- rhodium metal [Fm-3m, #225], cleavage fracture on a (111) plane decorated with Nb_Rh substitutional defects, Nb coverage 4.0 atoms nm⁻² or 1 per 4 primitive 1×1 cells, no net cell charge, cleavage through a 2.19 Å interlayer gap: PBEsol on rescaled r2SCAN geometries (remark: the same calculation in r2SCAN missed its lab check; may be of another magnetic state) change in relaxed work of separation per Nb atom (bulk-to-surface segregation energy, negative if embrittling) 0.28 eV, relative change in relaxed work of separation with respect to the pure crystal 3.7 %